Calculated properties

Within rev-vdW-DF2, CH2CH surface species on a CoSi2(111) slab with silicon termination is found to have a net Bader charge of the adsorbate of -0.94 e, an adsorption-induced work function change at a coverage of one adsorbate per 1.12 nm² of -0.40 eV and a highest harmonic vibrational frequency of the adsorbate of 3034 cm^-1.

Hf(CH3NCH2)(N(CH3)2) adsorbed on Si-terminated HfSi(210) (axes b < c < a) was studied in rev-vdW-DF2, where its net Bader charge of the adsorbate equals -0.03 e, its adsorption-induced work function change at a coverage of one adsorbate per 1.07 nm² equals -0.96 eV and its highest harmonic vibrational frequency of the adsorbate equals 2999 cm^-1.

CHCH(O)CHC adsorbed on Ir(111) was studied in rev-vdW-DF2, where its net Bader charge of the adsorbate equals -0.88 e, its adsorption-induced work function change at a coverage of one adsorbate per 1.03 nm² equals -0.56 eV and its highest harmonic vibrational frequency of the adsorbate equals 3061 cm^-1.

RuI2 adsorbed on Ru(0001) was studied in rev-vdW-DF2, where its net Bader charge of the adsorbate equals -0.26 e, its adsorption-induced work function change at a coverage of one adsorbate per 1.02 nm² equals -0.73 eV and its highest harmonic vibrational frequency of the adsorbate equals 178 cm^-1.